DFT results

compound & space group & method & remark & K/G & speed of sound (longitudinal) [km s⁻¹] & transverse wave speed c$_{T}$ [km s⁻¹] & mean acoustic wave velocity [km s⁻¹] & Debye characteristic temperature [K] & κ$_{min}$ [W m⁻¹ K⁻¹] \\
\hline
SrRhGa & P4/nmm & r2SCAN meta-GGA & metallic, and in good metals electrons carry most of the heat & 1.39 & 3.64 & 2.20 & 2.44 & 252 & 0.54 \\